Task: estimate the PBEsol at r²SCAN's lattice result for the barium–silicon complex (Ba(Hf)–Si(Hf)) in monoclinic hafnium(IV) oxide (P2₁/c) (charge -2, C1 symmetry, local vibrational mode: the highest of 2, mainly a stretch of O-Si) (remark: its lab check passed, but had no case like this).
Answer: wave number within the harmonic approximation 863 cm^-1